Computed values

- OH-terminated α-cristobalite SiO2(101) with 4.9 single Si-OH groups per nm², band of the bend of OH bonded to Si (mixed with the Si-O stretch of OH bonded to Si; motion of the slab's own bonds; the 2nd highest in wavenumber of 3 such; one mode per cell) at the reacting site before the step B-O-H* + HfCl4 → B-O-HfCl3* + HCl (earlier: BCl3 binds at O-H and loses Cl as HCl, then H2O replaces the grafted group's Cl with OH, releasing HCl (twice)), cell covering 1.6 square nanometres: PBEsol (remark: such values missed their lab check in r2SCAN+rVV10) harmonic wavenumber 944 cm^-1
- monoclinic zirconia (P21/c), complex formed by C on the O site and Y on the Zr site (C_{O}–Y_{Zr}), charge +3, at a 3-fold site of O, C1 symmetry, local vibrational mode: the highest of 3, mainly a stretch of O-C: r2SCAN (remark: its lab check passed, but had no case like this) harmonic wavenumber 1311 cm^-1, vibrational frequency in the harmonic approximation with the defect's C labelled as ¹³C rather than ¹²C 1280 cm^-1, harmonic wavenumber after ¹⁶O → ¹⁸O isotopic substitution of one oxygen atom 1.30 Å from the defect's carbon 1287 cm^-1
- adsorbate-free Al(111), band of the Ru-C stretch of C bonded to O and Ru (mixed with the skeletal bend at C bonded to three C and Ru; skeletal bend at Ru bonded to three Al and six C; one mode per cell) at the reacting site after the step Ru(dmbd)(CO)3 → Ru(dmbd)(CO)2* + CO* (dmbd = 2,3-dimethylbutadiene), cell covering 1.1 square nanometres: r²SCAN+rVV10 (remark: such values missed their lab check in r2SCAN+rVV10; the product may have lower forms) harmonic wavenumber 460 cm^-1
- o-hafnium oxide (Pca21), complex formed by C on the O site and N on the O site (C_{O}–N_{O}), charge +3, at a 3-fold site of O, C1 symmetry, local vibrational mode: the 2nd highest of 2: r2SCAN (remark: its lab check passed, but had no case like this; the structure may be metastable in r2SCAN) harmonic wavenumber 863 cm^-1, ν̃_harm (¹⁴N → ¹⁵N at the defect's N) 851 cm^-1, vibrational frequency in the harmonic approximation with the defect's C labelled as ¹³C rather than ¹²C 853 cm^-1, harmonic wavenumber after ¹⁶O → ¹⁸O isotopic substitution of one oxygen atom 1.45 Å from the defect's carbon 859 cm^-1
- gallium nitride, S on the N site (S_{N}), charge +1, C3v symmetry, local vibrational mode: the 2nd highest of 2, 2-fold degenerate, in a phonon gap: RPBE at r²SCAN's lattice (remark: its lab check passed, but had no case like this) harmonic wavenumber 400 cm^-1
- 4H-SiC (P63mc), C on Si's site next to Ga on Si's site, 4H polytype, charge 0, Cs symmetry, local vibrational mode: the highest of 3, mostly of atoms other than the defect's C, in a phonon gap: HSE06 at r²SCAN's lattice (remark: its lab check passed, but had no case like this) harmonic wavenumber 730 cm^-1
- zinc-blende InP (F-43m), Cd on In's site next to P on In's site, charge +1, Cs symmetry, local vibrational mode: the 3rd highest of 9 found about its light atoms: PBEsol at r²SCAN's lattice (remark: further local modes may be missing) harmonic frequency calculated in the 64-atom host supercell with one k-point 366 cm^-1
- β-Si3N4(0001) with 6.0 NH2 and 6.0 NH per nm², band of the antisymmetric C-H stretch of CH2 bonded to C and N (mixed with the C-H stretch of CH3 bonded to N; 2 modes per cell) at the reacting site after the step N-Hf(NH2)(NEtMe)2* + NH3 → N-Hf(NH2)2(NEtMe)* + HNEtMe (earlier: Hf(NEtMe)4 binds at N-H and loses NEtMe as HNEtMe, then NH3 replaces the grafted group's NEtMe with NH2, releasing HNEtMe), 1.5 nm² cell: r²SCAN+rVV10 (remark: such values missed their lab check in r2SCAN+rVV10; the product may have lower forms) harmonic band position averaged over modes with intensities as weights 2905 cm^-1, ν_anh (Morse estimate) 2767 cm^-1, harmonic freq. (deuterated, H → D) 2137 cm^-1
- O/Ru(0001) at θ = 1/4 ML, hcp hollow sites, (2×2), band of the in-plane vibration of H bonded to three Ru (the higher in wavenumber of 2 such; 2 modes per cell) at the reacting site after the step H2 → H* + H* (H2 dissociates at a bond to H), cell covering 1.0 square nanometres: r²SCAN+rVV10 (remark: such values missed their lab check in r2SCAN+rVV10; the product may have lower forms) harmonic band position averaged over modes with intensities as weights 815 cm^-1, harmonic freq. (deuterated, H → D) 577 cm^-1
- adsorbate-free Mo(110), band of the symmetric Mo-C stretch of C bonded to three Mo, O and W (mixed with the symmetric Mo-O stretch of O bonded to C and three Mo; the lower in wavenumber of 2 such; one mode per cell) at the reacting site after the step W(CO)6 → W(CO)5* + CO*, cell covering 1.1 square nanometres: rev-vdW-DF2 (remark: such values missed their lab check in r2SCAN+rVV10; the product may have lower forms) harmonic wavenumber 297 cm^-1
- amorphous InGaZnO4 with 6.9 OH/nm², band of the N-H stretch of hydrogen-bonded NH bonded to C and Si (one mode per cell) at the reacting site before the step O-H* + O-SiH2(NHtBu)* → (O)2SiH2* + tBuNH2 (earlier: SiH2(NHtBu)2 binds at O-H and loses NHtBu as tBuNH2), cell covering 1.2 square nanometres: PBEsol (remark: such values missed their lab check in r2SCAN+rVV10; one small patch, and a learned potential made the glass) harmonic wavenumber 3221 cm^-1
- aluminum nitride, complex formed by B on the Al site and Ga on the Al site (B_{Al}–Ga_{Al}), charge 0, Cs symmetry, local vibrational mode: the only one, mainly a stretch of N-B, in a phonon gap: HSE06 at r²SCAN's lattice (remark: its lab check passed, but had no case like this) harmonic wavenumber 612 cm^-1
- (2×1)-reconstructed Si(100) surface with each dimer atom capped by a single H, band of the Si-H stretch of SiH bonded to three Si (the highest in wavenumber of 3 such; one mode per cell) at the reacting site after the step Si-H* + Ir(acac)3 → Si-Ir(acac)2* + Hacac, cell covering 1.2 square nanometres: rev-vdW-DF2 (remark: the product may have lower forms) harmonic wavenumber 2190 cm^-1
- OH-terminated α-Al2O3(0001) with 15.3 bridging OH nm⁻², band of the symmetric C-H stretch of CH2 bonded to C and Ru (2 modes per cell) at the reacting site after the step Ru(dmbd)(CO)3 → Ru(dmbd)(CO)2* + CO (dmbd = 2,3-dimethylbutadiene), cell covering 1.4 square nanometres: PBEsol (remark: such values missed their lab check in r2SCAN+rVV10; the product may have lower forms) harmonic band position averaged over modes with intensities as weights 2999 cm^-1